Computed values

t-HfO₂ / Boltzmann equation in PBEsol / mean κL at 300 K (BTE, PBEsol): 4.14 W/m-K [measured: HfO2 (monoclinic, P21/c): thermal conductivity 1.14 W/(m K)]